Ag2SiSTe2 (Cmc21) was studied in PET-OMAD-S (machine-learned potential), where its elastic Debye temperature θD equals 169.6 K. A neutral Mg-on-Al antisite in Mg2GaAl3O8 (R3m) (56-atom cell) was studied in TASK, where its total magnetic moment per cell equals 0.999 Bohr magnetons and its maximum local spin moment equals 0.165 Bohr magnetons. The (110) surface of PbRhZrLi (F-43m) (6.9 Å thick layer) was studied in rMS-RPBEl, where its electron work function equals 3.04 eV. Sn2Rh3IrSc6 (I4mm) was studied in DFT-r2SCAN, where its volume equals 18.8 Å³/atom.